Simulation summary

- LaPt2(111) deposited on Te2SO7(110): r2SCAN+rVV10 (remark: this method failed a lab check: work of separation) work of separation W_sep 3.90 J/m^2
- BaNb4O6(001) deposited on WN(10-10): r2SCAN+rVV10 work of separation W_sep 2.60 J/m^2, shortest interfacial contact distance 2.17 Å, contact potential difference Φ(film) − Φ(substrate) -2.31 eV
- Ca4Sb2O(001) deposited on Rb2SnCl6(100): r2SCAN+rVV10 work of separation W_sep 0.19 J/m^2, shortest interfacial contact distance 2.86 Å, interface dipole potential step ΔV 0.86 eV
- TiAl(101) deposited on Mg2NF(100): r2SCAN+rVV10 (remark: this method failed a lab check: work of separation) work of separation W_sep 1.31 J/m^2
- CuInSe2(103) deposited on CuGaTe2(103), coincidence cell 2: r2SCAN+rVV10 ideal work of separation 1.37 J/m^2, shortest interfacial contact distance 2.39 Å, interfacial dipole shift 0.38 eV
- Nd2O2Te(103) deposited on ZnTe(110): r2SCAN+rVV10 work of separation W_sep 0.62 J/m^2, shortest interfacial contact distance 2.00 Å, interface dipole potential step ΔV -1.31 eV
- Nb(110) deposited on monoclinic MoTe2(001): r2SCAN+rVV10 work of separation W_sep 1.72 J/m^2, shortest interfacial contact distance 2.72 Å, contact potential difference Φ(film) − Φ(substrate) 0.03 eV
- Co2FeGa(110) deposited on MgSiAs2(101): r2SCAN+rVV10 (remark: this method failed a lab check: work of separation) work of separation W_sep 2.01 J/m^2
- TaSi2(10-10) deposited on RbNdSe2(10-14): r2SCAN+rVV10 (remark: this method failed a lab check: work of separation) work of separation W_sep 1.31 J/m^2
- CaF2(110) deposited on Sb2S3(100): r2SCAN+rVV10 work of separation W_sep 0.28 J/m^2, shortest interfacial contact distance 2.81 Å, interface dipole potential step ΔV -0.51 eV
- P42/nmc HfO2(101) on F-43m InSb(110): r2SCAN+rVV10 work of separation W_sep 0.52 J/m^2, shortest interfacial contact distance 2.27 Å, interface dipole potential step ΔV -0.26 eV
- R-3m NaLuS2(10-14) on R-3m CaCN2(01-12): r2SCAN+rVV10 work of separation W_sep 0.61 J/m^2, shortest interfacial contact distance 2.32 Å, interface dipole potential step ΔV 0.70 eV
- tetragonal YSi2(103) deposited on Sn2S3(001): r2SCAN+rVV10 (remark: this method failed a lab check: work of separation) work of separation W_sep 0.70 J/m^2
- Cu(111) deposited on Ti2AlN(0001): r2SCAN+rVV10 work of separation W_sep 4.31 J/m^2, shortest interfacial contact distance 2.46 Å, contact potential difference Φ(film) − Φ(substrate) -0.05 eV
- LaRu2(110) deposited on ScPdSb(110): r2SCAN+rVV10 (remark: this method failed a lab check: work of separation) work of separation W_sep 2.63 J/m^2
- Sc4C3(110) deposited on GeSe(100): r2SCAN+rVV10 work of separation W_sep 2.42 J/m^2, shortest interfacial contact distance 1.92 Å, interface dipole potential step ΔV -1.37 eV
- hexagonal C(0001) deposited on Y2SiO5(20-1): r2SCAN+rVV10 (remark: this method failed a lab check: work of separation) work of separation W_sep 0.34 J/m^2
- Im-3m Mo(110) on P21/c SrBiO3(10-1): r2SCAN+rVV10 (remark: this method failed a lab check: work of separation) work of separation W_sep 3.53 J/m^2
- AgGaS2(103) deposited on AgAlSe2(103): r2SCAN+rVV10 ideal work of separation 1.49 J/m^2, shortest interfacial contact distance 2.26 Å, interfacial dipole shift -0.50 eV
- B-ended TiB2(0001) (aluminium diboride type) covered by RuAl(110): r2SCAN+rVV10 work of separation W_sep 4.93 J/m^2, interfacial work of adhesion (bounded above by 2γ of the metal) 4.93 J/m^2, Young–Dupré contact angle 34 °, interfacial distance 1.89 Å
- Pd2Si(0001) deposited on InGaO3(0001): r2SCAN+rVV10 (remark: this method failed a lab check: work of separation) work of separation W_sep 1.68 J/m^2
- TiC(100) deposited on TiAlN2(001) [rock salt (100)]: r2SCAN+rVV10 work of separation W_sep 4.48 J/m^2, shortest interfacial contact distance 2.06 Å, contact potential difference Φ(film) − Φ(substrate) 2.86 eV
- Pmn21 Ag3AsS4(010) on Pmn21 Cu2HgSiSe4(010): r2SCAN+rVV10 work of separation W_sep 0.67 J/m^2, shortest interfacial contact distance 2.25 Å, interface dipole potential step ΔV 0.21 eV
- LiGaO2(010) (β-NaFeO2 type) covered by Au(111): r2SCAN+rVV10 (remark: this method failed a lab check: a work of adhesion's change between two substrates) work of separation W_sep 1.02 J/m^2, interfacial work of adhesion (bounded above by 2γ of the metal) 1.02 J/m^2, Young–Dupré contact angle 100 °
- rock-salt NbN(100) deposited on Ni3Se2(10-11): r2SCAN+rVV10 work of separation W_sep 1.37 J/m^2, shortest interfacial contact distance 1.94 Å, contact potential difference Φ(film) − Φ(substrate) -1.46 eV
- WSi2(110) deposited on Tl(0001): r2SCAN+rVV10 work of separation W_sep 1.61 J/m^2, shortest interfacial contact distance 2.74 Å, contact potential difference Φ(film) − Φ(substrate) 0.66 eV
- Pnma LaCrO3(100) on P4/nmm TmOI(001): r2SCAN+rVV10 work of separation W_sep 0.35 J/m^2, shortest interfacial contact distance 3.39 Å, interface dipole potential step ΔV 0.25 eV
- Pd3Sn(100) deposited on In4Se3(010): r2SCAN+rVV10 (remark: this method failed a lab check: work of separation) work of separation W_sep 1.33 J/m^2
- InSb(100) deposited on LaP(100): r2SCAN+rVV10 work of separation W_sep 0.92 J/m^2, shortest interfacial contact distance 2.46 Å, interface dipole potential step ΔV 1.18 eV
- Nb(110) deposited on BaTiSi3O9(0001): r2SCAN+rVV10 (remark: this method failed a lab check: work of separation) work of separation W_sep 2.25 J/m^2
- Nb(111) deposited on In4Sn3O12(001): r2SCAN+rVV10 (remark: this method failed a lab check: work of separation) work of separation W_sep 3.83 J/m^2
- LiOH(001) deposited on cubic C(100): r2SCAN+rVV10 work of separation W_sep 0.31 J/m^2, shortest interfacial contact distance 2.51 Å, interface dipole potential step ΔV -0.59 eV